Simulation summary

* Co2 Fe3 in I4/mmm, no. 139: EAM (force field) bulk modulus B0 184 GPa
* Ag1 Br2 Cl2 Li1 Tl2 in Pmm2, no. 25: vdW-DF-cx calculated bandgap 1.72 eV
* RhPt5 in P4/mmm: r²SCAN+SOC (remark: doubtful: it includes the strain energy of another functional's geometry) E_f 0.00 eV per atom
* CrAsTe in P213, neutral As-on-Cr antisite, 24-atom cell, from the pure elements: r2SCAN formation energy E_f 1.61 eV
* Ag2 Mo1 Pd9 in P4/mmm, no. 123, magnesium atom occupying a silver lattice site (Mg_Ag), 1 out of 4: r2SCAN lattice constant a 3.926 Å, lattice parameter c 11.86 Å, mean dopant–neighbour distance over the 12 closest atoms 2.800 Å, volume change per atom -0.282 %
* Mo1 Se4 V1 in Pmma, no. 51, neutral selenium on the vanadium site (Se_V), periodic cell with 24 atoms: TM density of states N(E) averaged over approximately EF ± 0.4 eV 0.482 states/eV per atom, spin polarisation in the vicinity of the Fermi level -2.25 %, highest spin magnetic moment among all atomic sites 0.651 μB
* beta-CdC2O4, boron atom occupying a carbon lattice site (B_C), 1 out of 8: HSE06 calculated largest energy gap near the Fermi level 2.389 eV, calculated ε(lowest unoccupied) − ε(highest occupied) 2.389 eV, net spin magnetic moment per cell 1 μB, highest spin magnetic moment among all atomic sites 0.127 μB
* (010) Mg2 S1 Se1 surface in Pmmn, no. 59, 16.0 Å thick film: HSE06 calculated direct band gap 3.220 eV
* Ge1 Sc1 Se1 in P4/nmm, no. 129: r2SCAN calculated bandgap 0.00 eV
* 15R-ZnS, antimony atom occupying a zinc lattice site (Sb_Zn) (site 2 of 5), doped with 5% antimony: r²SCAN0 (remark: doubtful: the run may have ended in a false, metastable or unconverged electronic or spin state) calculated largest energy gap near the Fermi level 1.551 eV, calculated ε(lowest unoccupied) − ε(highest occupied) 0.000 eV; vs measured: undoped ZnS (zincblende, F-43m): band gap 3.66 eV (300 K)
* Ge1 Hf1 O4 in P21/c, no. 14: r2SCAN (remark: doubtful) E_f -2.81 eV per atom
* Cu3 Ni1 in I4/mmm, no. 139, neutral nickel-site vacancy (V_Ni), periodic cell with 32 atoms: HSE03 density of states N(E) averaged over approximately EF ± 0.4 eV 0.302 states/eV per atom
* (10-10) As1 Hf1 Mo1 surface in P-62m, no. 189, 6.1 Å thick film: r²SCAN+SOC density of states N(E) averaged over approximately EF ± 0.2 eV 0.711 states/eV per atom
* (10-10) Ag1 Hf6 Sb2 surface in P-62m, no. 189, 20.0 Å thick film: PBEsol surface energy per unit area 1.82 J m-2
* (010) S1 Se1 Tl4 surface in C2/m, no. 12, 8.7 Å thick film: r2SCAN VBM depth below vacuum 4.02 eV
* half-Heusler ZrPdGe in F-43m, no. 216, scandium atom occupying a zirconium lattice site (Sc_Zr), 1 out of 8: r2SCAN lattice constant a 6.134 Å, mean dopant–neighbour distance over the 4 closest atoms 2.666 Å, volume change per atom 0.065 %
* (100) Hf1 Ni1 Pt1 Zn1 surface in I-4m2, no. 119, 4.0 Å thick film: PET-OMat-S (machine-learned potential) surface energy per unit area 1.65 J m-2
* Au1 Mn1 O3 in P21/m, no. 11, neutral interstitial hydrogen (H_i), periodic cell with 30 atoms: r2SCAN (remark: not the ground state) maximum change in position of a host atom 0.227 Å
* A15 V3Ge in Pm-3n: HSE06 density of states N(E) averaged over approximately EF ± 0.4 eV 0.895 states/eV per atom
* Co3Si in I4/mcm, (101) surface, 4.0 Å film: PBEsol calculated bandgap 0.00 eV; vs measured: bulk Co3Si (phase not stated): band gap 0 eV (metallic, no gap)
* HfTaCN in P3m1, (11-20) surface, 7.7 Å film: HSE06 calculated bandgap 0.00 eV
* Sc2 Zn2 Zr3 in R3m, no. 160, neutral zinc-site vacancy (V_Zn) (next to 6 Sc, 3 Zn and 2 Zr), periodic cell with 28 atoms: r2SCAN mean radial displacement of the defect's first coordination shell (positive outward) -0.054 Å, maximum change in position of a host atom 0.180 Å
* D019 Fe3Sn, zinc atom occupying an iron lattice site (Zn_Fe), 1 out of 18: PBEsol+DMFT largest local d moment surviving at long times in the paramagnet 1.930 μB, largest unscreened (instantaneous) d-shell local moment 2.405 μB
* Al8 Bi3 P5 in Pm, no. 6: r2SCAN E_f -0.37 eV per atom